Calculated properties

When the gas-phase dissociative electron attachment e⁻ + Hf(NHMe)(OMe)3 → Hf(NHMe)(OMe)2 + OCH3⁻ is calculated with B2GP-PLYP-D3(BJ)//ωB97X-D3(BJ) (remark: not checked against measurements), the thermochemical threshold energy at 0 K is 3.68 eV.

When the gas-phase dissociative ionization e⁻ + Ru(dmae) → Ru⁺ + dmae + 2 e⁻ (dmae: 2-dimethylaminoethoxo) is calculated with ωB97M-V//ωB97X-D3(BJ) (remark: not checked against measurements; a ground state's spin is unsure; an atom's spin-orbit lowering may be too small), the thermochemical threshold energy at 0 K is 10.27 eV.

We ran ωB97M-V//ωB97X-D3(BJ) on electron-impact ion-pair formation from gas-phase (CF3)2CO yielding CF3CO⁺ and CF3⁻ (parent molecule: hexafluoroacetone) (remark: not checked against measurements) and found that its thermochemical threshold energy at 0 K is 10.25 eV.

We ran B2GP-PLYP-D3(BJ)//ωB97X-D3(BJ) on the gas-phase dissociative electron attachment e⁻ + CuCp → Cu⁻ + Cp (remark: not checked against measurements) and found that its thermochemical threshold energy at 0 K is 1.30 eV.

When gas-phase dissociative attachment (e + Ag(N2) → N2 + Ag⁻) is calculated with B2GP-PLYP-D3(BJ)//ωB97X-D3(BJ) (remark: not checked against measurements), the thermochemical threshold energy at 0 K is -1.13 eV.

We ran CCSD(T)//ωB97X-D3(BJ) on the dissociation of an isolated MoH2F3 molecule into MoHF3 and H⁻ upon capture of a free electron (remark: not checked against measurements) and found that its thermochemical threshold energy at 0 K is 1.05 eV.

We ran B2GP-PLYP-D3(BJ)//ωB97X-D3(BJ) on the RuCl2⁺ + O + 2e⁻ channel in electron ionization of gaseous RuOCl2 (remark: not checked against measurements; a ground state's spin is unsure) and found that its thermochemical threshold energy at 0 K is 14.35 eV.

We ran CCSD(T)//ωB97X-D3(BJ) on the SiH(PH3)⁻ + H dissociation channel of electron attachment to an isolated SiH2(PH3) molecule (remark: not checked against measurements) and found that its thermochemical threshold energy at 0 K is 2.47 eV.